Within transition-state theory on optB88-vdW//r2SCAN+rVV10, the reaction HCOOH → O2CH* + H* (by O-H scission, opening one of the surface's Si-O bonds) on methylated amorphous SiO$_2$ with 2.8 Si-CH$_3$/nm² and 1.4 OH/nm² (model of SiOCH) (surface cell area 1.45 nm², p = 10 Pa) (remark: r2SCAN+rVV10 missed its lab check on sticking probabilities; one patch of a glass that a learned potential made; the product can fall back, so it assumes a further step that takes 1 s; the slab may have a lower form; with estimated vibrations) is found to have a log10 of the net rate per site in s⁻¹ at 150 °C, ignoring competing reactions of -16.8, a log10 of the net rate per site in s⁻¹ at 250 °C, ignoring competing reactions of -16.3, a log10 of the net rate per site in s⁻¹ at 350 °C, ignoring competing reactions of -16.0 and a log10 of the net rate per site in s⁻¹ at 450 °C, ignoring competing reactions of -15.8.
Within transition-state theory on ωB97M-V//r2SCAN+rVV10, the reaction N-H* + Hf(NMe2)4 → N-Hf(NMe2)3* + HNMe2 (Hf(NMe2)4 = tetrakis(dimethylamido)hafnium) at a full inhibitor layer of butylamine (bound by BuNH2 → C4H11N*; 1.7 per nm²) on amorphous Si$_3$N$_4$ with 4.3 NH$_2$ and 4.3 NH per 100 Å² of surface (surface cell area 1.16 nm², p = 10 Pa) (remark: not checked against measurements; its edge-sharing tetrahedra may be unusually reactive; one patch of a glass that a learned potential made; the reference layer relaxed to a lower form; the slab has a lower form; with estimated vibrations) is found to have a log10 of the net rate per site in s⁻¹ at 150 °C, ignoring competing reactions of 3.8, a log10 of the net rate per site in s⁻¹ at 250 °C, ignoring competing reactions of 2.0 and a log10 of the net rate per site in s⁻¹ at 350 °C, ignoring competing reactions of 0.5.